DFT results

When tetragonal VCoGa₈ [P4/nmm] is calculated with DFT-r2SCAN, the ΔH_f is -0.14 eV/atom.
We ran HSEsol on hexagonal KCuSe [P6₃/mmc] and found that its ΔH_f is -0.84 eV/atom.
We ran DFT-r2SCAN on CsMgAuSe2 [Cccm] and found that its ΔH_f is -1.14 eV/atom.
We ran r2SCAN+rVV10 on orthorhombic CsMnFeTe₃ [C222₁] and found that its ΔH_f is -0.64 eV/atom.